Computed values

r²SCAN predicts that Zr segregant at the N-terminated Rh(111)/TiN(111) coincidence interface (one solute atom per 1.00 nm², matched at 16:13 surface cells, rotated by 13.9°, TiN strained by -0.4% and -0.4%) (remark: not checked against measurements; an idealized interface, with no sites tried inside the TiN; the host has moments that may be an artifact) has a surface segregation energy E_seg^surf relative to substitution in bulk Rh, solute on the TiN fracture surface (negative if bound) of -1.69 eV.